DFT results

Q: What does optPBE-vdW give for orthorhombic Ga5NPAs3 (space group Imm2, orthorhombic) (remark: doubtful: it includes the strain energy of another functional's geometry)?
A: The heat of formation is -0.23 eV/atom.